{"compound": "GaMe3 adsorbed on α-quartz SiO2(0001) with 9.7 geminal silanols per nm²", "system": "molecularly adsorbed at 0.70 per nm²", "method": "r2SCAN+rVV10", "remark": "this method missed its lab check", "E_ads (negative for stable adsorption) [eV]": -0.73}
{"compound": "GaEt3 adsorbed on Si(111), with one H on each top Si atom", "system": "molecularly adsorbed at 0.87 per nm²", "method": "rev-vdW-DF2//r2SCAN+rVV10", "remark": "not checked against measurements", "E_ads (negative for stable adsorption) [eV]": -0.55}
{"compound": "tBuCOOH adsorbed on amorphous Si3N4 with 4.3 NH2 and 4.3 NH per nm²", "system": "molecularly adsorbed at 0.86 per nm²", "method": "ωB97M-V//r2SCAN+rVV10", "remark": "not checked against measurements; one small patch, and a learned potential made the glass; the surface is metastable, as it has a lower form", "E_ads (negative for stable adsorption) [eV]": -1.03}
{"compound": "H2O adsorbed on GaAs(100)-(2×2), ending in As-S pairs", "system": "molecularly adsorbed at 0.78 per nm²", "method": "r2SCAN+rVV10", "remark": "not checked against measurements", "E_ads (negative for stable adsorption) [eV]": -0.45}
{"compound": "TiCl4/Ru(10-10), clean surface", "system": "molecularly adsorbed at 1.09 per nm²", "method": "vdW-DF2", "remark": "the same calculation in r2SCAN+rVV10 missed its lab check", "E_ads (negative for stable adsorption) [eV]": -2.62}
{"compound": "AlMe3 adsorbed on hydroxylated α-Al2O3(0001), with 15.3 bridging OH per nm²", "system": "molecularly adsorbed at 0.73 per nm²", "method": "RPBE-D3//r2SCAN+rVV10", "remark": "not checked against measurements; counts from the monomer, though the vapour can be largely dimers", "E_ads (negative for stable adsorption) [eV]": -1.49}
{"compound": "CF4 adsorbed on Rh(211)", "method": "RPBE//rev-vdW-DF2", "remark": "the same calculation in rev-vdW-DF2 missed its lab check", "adsorption energy (negative values indicate binding) [eV]": 0.09, "formation energy E_f with respect to gaseous HF, CH4 and H2 [eV]": 3.06}
{"compound": "HfCl4 adsorbed on hydroxylated monoclinic HfO2(-111), with 2.3 terminal OH, 2.3 bridging OH and 2.3 H2O per nm²", "system": "coverage 0.76 per nm², intact", "method": "r2SCAN+rVV10", "remark": "not checked against measurements; a bond of the surface opens", "E_ads (negative for stable adsorption) [eV]": -2.85}
{"compound": "HfCl4 adsorbed on amorphous InGaZnO4 with 6.9 OH per nm²", "system": "coverage 0.86 per nm², intact", "method": "RPBE-D3//r2SCAN+rVV10", "remark": "not checked against measurements; one small patch, and a learned potential made the glass; the surface is metastable, as it has a lower form; a bond of the surface opens", "E_ads (negative for stable adsorption) [eV]": -2.42}
{"compound": "NH3 adsorbed on Mo(110), with half a layer of O in threefold hollows (2×1)", "system": "coverage 0.89 per nm², intact", "method": "rev-vdW-DF2", "remark": "not checked against measurements", "E_ads (negative for stable adsorption) [eV]": -1.10}
{"compound": "SiH(NMe2)3 adsorbed on bare Ni(111)", "system": "coverage 1.20 per nm², intact", "method": "vdW-DF2", "remark": "the same calculation in r2SCAN+rVV10 missed its lab check; at best metastable, as a reacted form is lower in r2SCAN+rVV10", "E_ads (negative for stable adsorption) [eV]": -0.90}
{"compound": "atomic F adsorbed on TiN(111), with a full layer of F in the places of the next N", "system": "coverage of 1.08 nm⁻²", "method": "rev-vdW-DF2", "remark": "not checked against measurements; an idealized termination; a bond of the surface opens", "E_ads (negative for stable adsorption) [eV]": -3.98, "energy of adsorption from half an isolated F2 molecule [eV]": -2.80}